## Ta₂Co in I4/mcm, #140, cobalt-site palladium, 1 out of 8
r2SCAN results
lattice constant a: 6.126 Å
lattice constant c: 4.973 Å
mean distance from the doped site to its 10 nearest neighbours: 2.652 Å
change in volume per atom: 1.701 %

## ferroelectric LiTaO₃ in R3c, #161, oxygen-site silicon, 1 out of 24
HSE06 results
lattice constant a: 5.216 Å
lattice constant c: 13.94 Å
change in volume per atom: 4.088 %

## Sc₂PtPd in Fm-3m, #225
r2SCAN results
lattice constant a: 6.573 Å
density: 9.155 g/cm³
mean distance to the nearest neighbour: 2.846 Å
shortest distance between two atoms: 2.846 Å

## Mg5Zn3Se8 in Cmm2
HSE06 results
lattice constant a: 8.266 Å
lattice constant b: 8.269 Å
lattice constant c: 11.73 Å

## NbFeB4 in P6/mmm, Cr substituting for Fe, 1 in 4
PBEsol results
lattice constant a: 3.070 Å
lattice constant c: 5.960 Å
mean distance from the doped site to its 12 nearest neighbours: 2.232 Å
change in volume per atom: 1.696 %

## Cs₂SbSnH in P-1, #2
r2SCAN results
lattice constant a: 4.572 Å
lattice constant b: 7.470 Å
lattice constant c: 11.71 Å

## Ga2O3 in R3m
r2SCAN results
lattice constant a: 3.153 Å
lattice constant c: 17.91 Å

## Sc6C2Bi3 in I4/mmm
r2SCAN results
lattice constant a: 4.463 Å
lattice constant c: 24.10 Å
density: 6.372 g/cm³
mean distance to the nearest neighbour: 2.426 Å
shortest distance between two atoms: 2.096 Å